Simulation summary

We ran r2SCAN meta-GGA on Mn6ZnSnN2 in P4/mmm (remark: doubtful) and found that its volume is 13.1 Å3/atom.
When MoFeIr2 in Pmmm is calculated with r2SCAN meta-GGA (remark: not the ground state), the volume is 14.1 Å3/atom.
We ran vdW-DF-C09 on Pd3Sc2Y in P4/mmm and found that its density of states within about 0.2 eV of the Fermi energy is 0.688 states/eV per atom.
When Hg3S4Se2Zn3 in P3m1 (+1.5% uniaxial strain along [11-20], other dimensions held) is calculated with GGA-PBEsol, the calculated band gap is 0.00 eV.
We ran HSE06 hybrid DFT on Hf4GaS8 in F-43m (on the lattice of Ti4GaS8) and found that its isotropic Poisson ratio (VRH) is 0.368, its vL (polycrystal) is 4.901 km s⁻¹, its transverse sound velocity vt of the polycrystalline aggregate is 2.243 km s⁻¹ and its Debye temperature ΘD from the average sound velocity is 283.7 K.
When AsW in Pnma (on the lattice of WP) is calculated with r2SCAN meta-GGA, the B0 is 331 GPa.
We ran r2SCAN meta-GGA on rutile TaO2 in P42/mnm (-3.6% biaxial strain in the (110) plane) and found that its lattice parameter a is 4.917 Å, its c is 2.750 Å, its ρ_calc is 10.65 g cm⁻³, its mean nearest-neighbour distance is 1.966 Å, its smallest first-neighbour distance of oxygen is 1.924 Å and its maximum distance from O to its first-shell neighbors is 2.074 Å. Measurements on unstrained TaO2 (tetragonal, P42/mnm) find a = 4.709, c = 3.065 Å and a density of 10 g/cm³ (298 K).
When Pb3Pt2 in P-3m1 (on the lattice of Pt2In3) is calculated with r2SCAN+SOC, the density of states within about 0.2 eV of the Fermi energy is 0.395 states/eV per atom.
We ran HSE06 hybrid DFT on Hg3S2Te in Cc (Cc order) (remark: doubtful: it includes the strain energy of another functional's geometry) and found that its energy per atom referenced to the Imm2 atomic arrangement is -0.757 meV atom⁻¹.
We ran rSCAN on TiVF6 in I4/mmm (on the lattice of ZrVF6) and found that its net magnetization is 0.00 μB per atom.
When C4H4GaI3N2 in P-1 (at 4 GPa) is calculated with r2SCAN+D3(BJ) (remark: without LO-TO splitting), the top zone-centre optical mode is 3218 cm⁻¹.
We ran GGA-PBEsol on CdMg2Se5Zn2 in I-4m2 (remark: without LO-TO splitting) and found that its top zone-centre optical mode is 333 cm⁻¹.
We ran LAK on O8PbSc4Sr in P-31m and found that its heat of formation is -3.16 eV atom⁻¹.
When WO3 in P-421m is calculated with mBJ, the calculated min. direct gap is 2.307 eV. Experimentally, WO3 (P21/c) has a smallest direct gap of 3.5 eV (direct optical gap, photoelectrochemical).
We ran HSEsol on Ba2CuPt3Sn4 in P-4m2 (at 1 GPa) and found that its volume is 23.0 Å3/atom.
We ran MACE-MPA-0 (machine-learned potential) on CoCu8Pt4Rh in P2/m and found that its shear modulus (VRH average) is 68.77 GPa, its modulus of elasticity (Hill average) is 183.1 GPa, its isotropic Poisson ratio (VRH) is 0.331, its vL (polycrystal) is 4.611 km s⁻¹, its transverse sound velocity vt of the polycrystalline aggregate is 2.315 km s⁻¹ and its Debye temperature ΘD from the average sound velocity is 325.4 K.